We ran PBEsol ΔSCF on r²SCAN geometries on Cl on S's site next to Nb on Mo's site in 2H-MoS2 (space group P63/mmc) (2H polytype, at the measured lattice, charge 0, atom: Cl with 2 Mo at 2.47 Å, 1 Nb at 2.50 Å and 5 S at 3.17 to 3.19 Å, part of the defect) (remark: such values missed their lab check, which had only other elements) and found that its Cl 2p core-level binding energy shift relative to substitutional Cl on the S site in charge state +1 is -0.49 eV.